{"formula": "hydroxylated α-Al2O3(0001), with 15.3 bridging OH per nm²", "case": "surface Al atom (bonded to 5 O, and to O of the adsorbate; 0.9 Å below the adsorbate-free surface's top heavy atom) beside the adsorbed product of the step OH* + MeSO3H → O3SMe* + H2O, coverage 0.73 per nm²", "xc": "PBEsol ΔSCF on r2SCAN+rVV10 geometries", "remark": "its lab check passed, but had no case like this; the product may have lower forms", "core-level Al 2p3/2 binding-energy shift (relative to the substrate's own line) [eV]": 0.30}